DFT results

| Crystal | Space group | System | Theory | Remark | ΔE_f [eV] |
|---|---|---|---|---|---|
| SnGe₄Si | #1 | neutral Sn-on-Ge antisite defect (site 3 of 8), 24-atom supercell, elemental reference states | r²SCAN | - | 0.14 |
| ScCu2O4 | I41/a | neutral Cu vacancy, 28-atom cell, from the pure elements | r²SCAN | - | 2.62 |
| Y₂PdGa₇ | #115 | neutral Y-site vacancy, 30-atom supercell, elemental reference states | GGA-PBEsol | - | 2.93 |
| Sc₄In₃N₇ | #71 | neutral Sc-site vacancy (site 1 of 2), 28-atom supercell, elemental reference states | GGA-PBEsol | - | 9.40 |
| CoNi₂Cu₃Al₆ | #65 | neutral Al-site vacancy (14-fold site), 24-atom supercell, elemental reference states | r²SCAN | - | 2.21 |
| In6P3As2Sb | P1 | neutral In vacancy (site 6 of 6), 36-atom cell, from the pure elements | HSE | doubtful: it includes the strain energy of another functional's geometry | 3.24 |
| Au₂AgInSb | #156 | neutral Sb-on-In antisite defect, 30-atom supercell, elemental reference states | r2SCAN+SOC | doubtful: it includes the strain energy of another functional's geometry | 0.61 |
| Zn2SSe | P1 | neutral S vacancy (site 3 of 3), 36-atom cell, from the pure elements | HSE | doubtful: it includes the strain energy of another functional's geometry | 3.87 |
| Sc₃Rh₂PdGa₃ | #157 | neutral Sc-on-Rh antisite defect, 27-atom supercell, elemental reference states | vdW-DF3-opt2 | doubtful: it includes the strain energy of another functional's geometry | 2.36 |
| Cd₄Se₃Te | #156 | neutral Cd self-interstitial, 48-atom supercell, elemental reference states | MACE-MPA-0+D3(BJ) (machine-learned potential) | - | 1.33 |
| KH₃Cu₂P₂O₈F₂ | #12 | neutral O-site vacancy (site 3 of 3), 36-atom supercell, elemental reference states | MS-B86bl | doubtful: it includes the strain energy of another functional's geometry | 3.37 |
| CaAu₆Zn₆ | #191 | neutral H at an interstitial site, 39-atom supercell, elemental reference states | r2SCAN+SOC | doubtful: it includes the strain energy of another functional's geometry | 0.57 |
| BaSrMg2Si2 | P4mm | neutral Sr-on-Mg antisite, 24-atom cell, from the pure elements | HSE | doubtful: it includes the strain energy of another functional's geometry | 1.12 |
| ZrNbCAs | #164 | neutral As-on-C antisite defect (next to 6 Zr), 32-atom supercell, elemental reference states | MS0 | doubtful: it includes the strain energy of another functional's geometry | 1.44 |
| Ga4Al6P5Sb5 | P1 | neutral Sb vacancy (site 3 of 5), 40-atom cell, from the pure elements | GGA-PBEsol | - | 2.87 |
| Sr₂Rh₃Pt | #166 | neutral Rh-on-Pt antisite defect, 24-atom supercell, elemental reference states | PET-OMAD-S (machine-learned potential) | - | 1.09 |